* F-43m BAs containing 5.7×10²⁰ cm⁻³ of S_As defects (1.56% of As sites), neutral dopants in a periodic supercell, undoped r2SCAN lattice parameters, without SOC: DFT-r2SCAN (remark: not checked against measurements) free-electron-to-donor ratio n/N<sub>D</sub> 1
* crystalline InGaZnO<sub>4</sub> (R3m) containing 7.7×10²⁰ cm⁻³ of substitutional Ta on 6.25% of the Zn positions, periodically doped crystal, Ga and Zn segregated by layer, neutral dopants in a C<sub>s</sub> configuration, cell held at the pristine r2SCAN size and shape, no spin-orbit interaction: TASK on r2SCAN geometries (remark: not checked against measurements) free-electron-to-donor ratio n/N<sub>D</sub> 3
* H-substituted In<sub>2</sub>O<sub>3</sub> (Ia-3, 1.04% of O atoms replaced, dopant density 4.8×10²⁰ cm⁻³), neutral dopants in a periodic supercell, undoped r2SCAN lattice parameters, without SOC: DFT-r2SCAN (remark: not checked against measurements) free-electron-to-donor ratio n/N<sub>D</sub> 1
* Sn-doped cubic BN (F-43m) with 1.56% of the B sites substituted (1.3×10²¹ cm⁻³), neutral dopants in a periodic supercell, undoped r2SCAN lattice parameters, without SOC: DFT-r2SCAN (remark: not checked against measurements) free-electron-to-donor ratio n/N<sub>D</sub> 1